Simulation summary

Within r2SCAN, RbMnC3N3 (Fm-3m) is found to have a density of states within about 0.4 eV of the Fermi energy of 0.212 states/eV per atom, a spin polarization around the Fermi energy of -100 % and a highest spin magnetic moment among all atomic sites of 1.484 μB.

Within TM, the Mo-Rh-Co compound Mo2Rh3Co3 (Amm2) is found to have a magnetization M of 0.3 Bohr magnetons per atom.